1. ordered Mg₀.₅Cd₀.₅Te in R3m, silver on the magnesium site (AgMg) (site 1 of 2), 1 in 8: TM calculated largest energy gap near the Fermi level 1.388 eV, calculated HOMO-LUMO gap 0.000 eV
2. Hg₆SeTe₅ in P2, neutral vacancy on the tellurium sublattice (VTe) (site 1 of 3), 24-atom cell: r²SCAN0 calculated largest energy gap near the Fermi level 2.291 eV, calculated HOMO-LUMO gap 2.291 eV
3. Tl₂GeF₆ in Fm3̄m, chlorine on the fluorine site (ClF), 1 in 24: DFT-r2SCAN calculated largest energy gap near the Fermi level 4.868 eV, calculated HOMO-LUMO gap 4.868 eV
4. AgTeO₃ in P2₁/m: DFT-HSE06 calculated largest energy gap near the Fermi level 2.790 eV, calculated HOMO-LUMO gap 2.790 eV